DFT results

1. In-Ga-Zn oxide (amorphous, 3:2:1 metal atomic ratio), In atom (bonded to 6 O; 3.61 Å from the defect) at interstitial H (charge -1; as a hydroxyl; nearest metals Ga at 2.4 Å, In at 2.7 Å, Ga at 2.8 Å, Ga at 3.0 Å and Ga at 3.0 Å): r2SCAN (remark: not checked against measurements; a learned potential made the glass; metals trap two of the electrons, and in HSE06 such forms are almost never as stable as charge +1; without the cell's charged background, about 0.2 eV higher per unit of positive charge; with the core hole its sign may differ) initial-state In 1s binding-energy shift (relative to its element's mean in the defect-free film) -0.04 eV, initial-state In 1s binding-energy shift (relative to the same atom without the defect) -0.10 eV
2. amorphous In2O3, In atom (bonded to 5 O; 2.57 Å from the defect) at interstitial H (charge +1; as a hydroxyl; nearest metals In at 2.6 Å, In at 2.6 Å, In at 2.6 Å, In at 2.7 Å and In at 2.8 Å): r2SCAN (remark: not checked against measurements; a learned potential made the glass; without the cell's charged background, about 0.2 eV higher per unit of positive charge; with the core hole its sign may differ) initial-state In 1s binding-energy shift (relative to its element's mean in the defect-free film) 0.36 eV, initial-state In 1s binding-energy shift (relative to the same atom without the defect) 0.16 eV
3. In-Ga-Zn oxide (amorphous, 2:1:3 metal atomic ratio), In atom (bonded to 6 O; 3.59 Å from the defect) at interstitial H (charge -1; as a hydroxyl; nearest metals Zn at 2.3 Å, Zn at 2.4 Å, Ga at 2.7 Å, Zn at 2.9 Å and Ga at 3.0 Å): r2SCAN (remark: not checked against measurements; a learned potential made the glass; it may ionize in a larger cell; metals trap two of the electrons, and in HSE06 such forms are almost never as stable as charge +1; without the cell's charged background, about 0.2 eV higher per unit of positive charge; with the core hole its sign may differ) initial-state In 1s binding-energy shift (relative to its element's mean in the defect-free film) 0.01 eV, initial-state In 1s binding-energy shift (relative to the same atom without the defect) -0.07 eV
4. reduced-density amorphous InGaZnO4 (ρ = 5.24 g cm⁻³), In atom (bonded to 6 O; 3.39 Å from the defect) at an O vacancy with one H 2.1 Å away (charge -1; as H on metal; the missing O was bonded to 2 Ga and 1 Zn; the metals nearest to the vacant site are Ga at 1.4 Å, Ga at 1.4 Å, Zn at 1.9 Å, Ga at 3.8 Å and In at 3.8 Å): r2SCAN (remark: not checked against measurements; a learned potential made the glass; metals trap two of the electrons, and in HSE06 such forms are almost never as stable as charge +1; without the cell's charged background, about 0.2 eV higher per unit of positive charge; with the core hole its sign may differ) initial-state In 1s binding-energy shift (relative to its element's mean in the defect-free film) -0.35 eV, initial-state In 1s binding-energy shift (relative to the same atom without the defect) 0.04 eV
5. amorphous In-Zn-O with In:Zn = 5:1, In atom (bonded to 6 O; 2.80 Å from the defect) at interstitial H (charge -1; as H on metal; nearest metals In at 1.8 Å, In at 2.1 Å, In at 2.8 Å, In at 3.1 Å and In at 3.2 Å): r2SCAN (remark: not checked against measurements; a learned potential made the glass; usually not the lowest form at this charge; without the cell's charged background, about 0.2 eV higher per unit of positive charge; with the core hole its sign may differ) initial-state In 1s binding-energy shift (relative to its element's mean in the defect-free film) -0.44 eV, initial-state In 1s binding-energy shift (relative to the same atom without the defect) -0.11 eV
6. amorphous In-Ga-O with In:Ga = 2:1, In atom (bonded to 6 O; to 5 O without the defect; 3.71 Å from the defect) at an O vacancy holding two H (charge 0; as two H on metals; the missing O was bonded to 2 In and 1 Ga; nearest metals Ga at 1.9 Å, In at 2.0 Å, In at 2.1 Å, In at 3.4 Å and In at 3.8 Å): r2SCAN (remark: not checked against measurements; a learned potential made the glass; the structure isn't a minimum in HSE06; includes a lasting rearrangement of the glass; with the core hole its sign may differ) initial-state In 1s binding-energy shift (relative to its element's mean in the defect-free film) -0.02 eV, initial-state In 1s binding-energy shift (relative to the same atom without the defect) -0.07 eV
7. amorphous In-Ga-O with In:Ga = 1:5, In atom (bonded to 5 O; 3.42 Å from the defect) at interstitial H (charge -1; as a hydroxyl; nearest metals Ga at 2.2 Å, In at 2.6 Å, Ga at 2.8 Å, Ga at 2.8 Å and Ga at 3.1 Å): r2SCAN (remark: not checked against measurements; a learned potential made the glass; metals trap two of the electrons, and in HSE06 such forms are almost never as stable as charge +1; includes a lasting rearrangement of the glass; without the cell's charged background, about 0.2 eV higher per unit of positive charge; with the core hole its sign may differ) initial-state In 1s binding-energy shift (relative to its element's mean in the defect-free film) 0.20 eV, initial-state In 1s binding-energy shift (relative to the same atom without the defect) 0.60 eV
8. In-Ga-Zn oxide (amorphous, 5:1:3 metal atomic ratio), In atom (bonded to 6 O; 3.59 Å from the defect) at an O vacancy with one H 3.8 Å away (charge -1; as H on metal; the missing O was bonded to 1 Ga and 2 Zn; the metals nearest to the vacant site are In at 1.6 Å, In at 1.8 Å, Zn at 1.9 Å, Zn at 3.5 Å and In at 3.6 Å): r2SCAN (remark: not checked against measurements; a learned potential made the glass; it may ionize in a larger cell; metals trap two of the electrons, and in HSE06 such forms are almost never as stable as charge +1; without the cell's charged background, about 0.2 eV higher per unit of positive charge; with the core hole its sign may differ) initial-state In 1s binding-energy shift (relative to its element's mean in the defect-free film) 0.05 eV, initial-state In 1s binding-energy shift (relative to the same atom without the defect) -0.02 eV
9. amorphous In-Ga-Zn oxide (In:Ga:Zn = 3:1:1), In atom (bonded to 5 O; to 6 O without the defect; 2.48 Å from the defect) at an O vacancy with one H 2.9 Å away (charge -1; as H on metal; the missing O was bonded to 2 In, 1 Ga and 1 Zn; the metals nearest to the vacant site are In at 1.4 Å, Ga at 1.7 Å, In at 2.5 Å, Zn at 2.5 Å and In at 3.6 Å): r2SCAN (remark: not checked against measurements; a learned potential made the glass; metals trap two of the electrons, and in HSE06 such forms are almost never as stable as charge +1; without the cell's charged background, about 0.2 eV higher per unit of positive charge; with the core hole its sign may differ) initial-state In 1s binding-energy shift (relative to its element's mean in the defect-free film) 0.13 eV, initial-state In 1s binding-energy shift (relative to the same atom without the defect) 0.46 eV
10. In-Ga-Zn oxide (amorphous, 10:1:1 metal atomic ratio), In atom (bonded to 4 O; to 5 O without the defect; 2.24 Å from the defect) at an O vacancy (charge 0; the missing O was bonded to 4 In; nearest metals In at 1.4 Å, In at 2.1 Å, In at 2.2 Å, In at 2.5 Å and In at 3.8 Å): r2SCAN (remark: not checked against measurements; a learned potential made the glass; it may ionize in a larger cell; with the core hole its sign may differ) initial-state In 1s binding-energy shift (relative to its element's mean in the defect-free film) 0.18 eV, initial-state In 1s binding-energy shift (relative to the same atom without the defect) 0.20 eV
11. amorphous In-Zn-O with In:Zn = 1:1, In atom (neighbours O at 2.10, 2.11, 2.12, 2.15 and 2.17 Å; nearest metal Zn at 3.09 Å; 2.48 Å from the defect) at an O vacancy (charge +2; the missing O was bonded to 3 In and 1 Zn; nearest metals In at 2.0 Å, Zn at 2.2 Å, In at 2.4 Å, In at 2.5 Å and In at 3.5 Å): r2SCAN (remark: not checked against measurements; a learned potential made the glass; without the cell's charged background, about 0.2 eV higher per unit of positive charge; with the core hole its sign may differ) initial-state In 1s binding-energy shift (relative to its element's mean in the defect-free film) 0.40 eV, initial-state In 1s binding-energy shift (relative to the same atom without the defect) 0.31 eV
12. In-Ga-Zn oxide (amorphous, 2:3:1 metal atomic ratio), In atom (bonded to 5 O; to 6 O without the defect; 2.43 Å from the defect) at an O vacancy holding one H (charge +1; as H on metal; the missing O was bonded to 1 In, 1 Ga and 2 Zn; nearest metals Zn at 1.9 Å, Zn at 2.0 Å, Ga at 2.1 Å, In at 2.4 Å and In at 3.3 Å): r2SCAN (remark: not checked against measurements; a learned potential made the glass; without the cell's charged background, about 0.2 eV higher per unit of positive charge; with the core hole its sign may differ) initial-state In 1s binding-energy shift (relative to its element's mean in the defect-free film) 0.42 eV, initial-state In 1s binding-energy shift (relative to the same atom without the defect) -0.05 eV
13. amorphous In-Ga-O with In:Ga = 1:2, In atom (bonded to 6 O; 3.83 Å from the defect) at interstitial H (charge -1; as H on metal; nearest metals In at 1.7 Å, In at 2.3 Å, Ga at 3.0 Å, In at 3.1 Å and Ga at 3.1 Å): r2SCAN (remark: not checked against measurements; a learned potential made the glass; usually not the lowest form at this charge; without the cell's charged background, about 0.2 eV higher per unit of positive charge; with the core hole its sign may differ) initial-state In 1s binding-energy shift (relative to its element's mean in the defect-free film) 0.03 eV, initial-state In 1s binding-energy shift (relative to the same atom without the defect) 0.20 eV
14. amorphous In-Ga-Zn oxide (In:Ga:Zn = 2:1:1), In atom (bonded to 6 O; 3.72 Å from the defect) at interstitial H (charge -1; as H on metal; nearest metals In at 1.8 Å, In at 2.7 Å, Zn at 2.8 Å, Zn at 2.9 Å and Zn at 3.5 Å): r2SCAN (remark: not checked against measurements; a learned potential made the glass; usually not the lowest form at this charge; without the cell's charged background, about 0.2 eV higher per unit of positive charge; with the core hole its sign may differ) initial-state In 1s binding-energy shift (relative to its element's mean in the defect-free film) -0.16 eV, initial-state In 1s binding-energy shift (relative to the same atom without the defect) 0.01 eV
15. In-Ga-Zn oxide (amorphous, 1:4:1 metal atomic ratio), In atom (with a share of the trapped electrons; neighbours O at 2.22, 2.31, 2.32 and 2.45 Å; nearest metal In at 2.84 Å; 3.53 Å from the defect) at interstitial H (charge -1; as a hydroxyl; nearest metals Zn at 2.7 Å, In at 2.7 Å, In at 3.1 Å, Zn at 3.2 Å and Ga at 3.3 Å): r2SCAN (remark: not checked against measurements; a learned potential made the glass; metals trap two of the electrons, and in HSE06 such forms are almost never as stable as charge +1; without the cell's charged background, about 0.2 eV higher per unit of positive charge; with the core hole its sign may differ) initial-state In 1s binding-energy shift (relative to its element's mean in the defect-free film) 0.46 eV, initial-state In 1s binding-energy shift (relative to the same atom without the defect) 0.03 eV